First-principles data

* Mg2Sc3N4 [R-3m]: DFT (r2SCAN) formation energy -1.66 eV/atom
* MgTiO2 [C2/m]: r2SCAN+U formation energy -2.75 eV/atom
* Tl2SiTe4 [Pnma, orthorhombic]: r2SCAN+rVV10 formation energy -0.20 eV/atom
* Hf2TaAl [Cmcm, orthorhombic]: DFT (r2SCAN) formation energy -0.20 eV/atom
* LiCu3Hf2O6 [P63/mcm]: r2SCAN+U formation energy -2.40 eV/atom
* ZrNBr [R-3m, rhombohedral]: DFT (r2SCAN) formation energy -1.91 eV/atom
* PbBiMnO4 [P2_1/c, monoclinic]: r2SCAN+U formation energy -1.58 eV/atom
* ordered InAs0.5P0.5 [P3m1, trigonal]: r2SCAN+rVV10 formation energy -0.34 eV/atom
* Hf2Te3 [R-3, rhombohedral]: r2SCAN+rVV10 formation energy -0.91 eV/atom
* α-PbSnF4: r2SCAN+rVV10 formation energy -2.53 eV/atom
* YBeB [P-6m2, hexagonal]: DFT (r2SCAN) formation energy -0.25 eV/atom
* Pt2InBi [P-6m2, hexagonal]: r2SCAN+rVV10 formation energy -0.44 eV/atom
* Mg2ZnV2O8 [I-4, tetragonal]: hybrid DFT (HSE06) formation energy -2.45 eV/atom
* Sr8Ni7H24 [Pm-3m, cubic]: DFT (r2SCAN) formation energy -0.49 eV/atom
* NaLiMo2O4 [C2/m, monoclinic]: hybrid DFT (HSE06) formation energy -1.83 eV/atom
* LiMg4MnTi18N24 [Immm, orthorhombic]: DFT (r2SCAN) formation energy -1.73 eV/atom